low-density a-InGaZnO₄ model with ρ = 5.53 g·cm⁻³, In atom (bonded to 5 O; 3.30 Å from the defect) at an O vacancy (charge +2; the missing O was bonded to 2 In and 1 Ga; nearest metals In at 2.2 Å, Ga at 2.3 Å, In at 2.4 Å, In at 3.3 Å and Ga at 3.6 Å) / LAK on r²SCAN geometries (remark: such values missed their lab check, which had only other elements; a learned potential made the glass) / quadrupole coupling C_Q of ¹¹⁵In 174 MHz
amorphous ternary oxide containing indium and gallium in a mole ratio of 1 to 1, In atom (bonded to 4 O; to 5 O without the defect; 2.15 Å from the defect) at an O vacancy holding one H (charge +1; as H on metal; the missing O was bonded to 2 In and 2 Ga; nearest metals In at 2.2 Å, Ga at 2.4 Å, Ga at 2.4 Å, In at 2.8 Å and Ga at 3.4 Å) / LAK on r²SCAN geometries (remark: such values missed their lab check, which had only other elements; a learned potential made the glass) / quadrupole coupling C_Q of ¹¹⁵In -137 MHz